Computed values

The band of the O-C stretch of CH3 bonded to O (the 2nd highest in wavenumber of 3 such; one mode per cell) at the reacting site before the step O-H* + O-Hf(OMe)3* → (O)2Hf(OMe)2* + MeOH (earlier: Hf(OMe)4 monomer binds at O-H and loses OMe as MeOH) on amorphous SiO2 with 4.1 OH per nm² (1.5 nm² cell) was studied in DFT-PBEsol (remark: one small patch, and a learned potential made the glass), where its mean length of the stretching bonds equals 1.399 Å.
Within HSE06 ΔSCF on r2SCAN geometries, K on Sn's site next to a vacancy of O in alpha-SnO (space group P4/nmm) (charge +1, atom: Sn with 4 O at 2.14 to 2.50 Å, 4.4 Å from the defect) (remark: such values missed their lab check, which had only other elements) is found to have a core-level Sn 3d binding-energy shift (relative to the perfect crystal) of 0.26 eV.